First-principles data

Calculations on Nb3AlN2 (space group P63/mmc) (-2% biaxial strain in the (0001) plane) with HISS yield a volume of 12.7 Å³ per atom. Calculations on cubic TaFe4Hg (space group F-43m) (cell parameters taken from TaFe4Zn) with MACE-MPA-0 (machine-learned potential) yield a longitudinal speed of sound in a polycrystal of 5.688 km/s, a transverse speed of sound in a polycrystal of 2.784 km/s and an elastic Debye temperature of 397.1 K. Calculations on Hf2Ni12Si7 (space group P-3) with MACE-MPA-0 (machine-learned potential) yield an elastic constant C44 of 86.85 GPa, a Poisson's ratio (Hill average) of 0.326, a longitudinal speed of sound in a polycrystal of 5.564 km/s, a transverse speed of sound in a polycrystal of 2.829 km/s and an elastic Debye temperature of 407.2 K. With mBJ, we obtain for hexagonal CaPdO3 (space group P63/mmc) a hole mass (harmonic mean over directions) of 2.516 m_e. Calculations on trigonal WMo2S5Te (space group P3m1) with r2SCAN+D3(BJ) (remark: doubtful: the gap is so narrow that the bands may be crossed or inverted) yield a calculated band gap of 0.05 eV. Calculations on tetragonal Cd2PbSiAs4 (space group I-42m) with PET-MAD-S 1.6 (machine-learned potential) (remark: without LO-TO splitting) yield a highest zone-center phonon of 381 cm⁻¹. With DFT-PBEsol, we obtain for Rb2LaBiTe4 (space group P2/m) (at 1 GPa) (remark: doubtful) an electron effective mass of 0.25 electron masses. Calculations on Nb8CuNi3Ga12 (space group R-3m) (on the lattice of Nb8CuNi3Al12) with DFT-r2SCAN yield a mean distance to the nearest neighbour of 2.592 Å and a mean distance from the Ga site to its first shell of neighbours of 2.658 Å.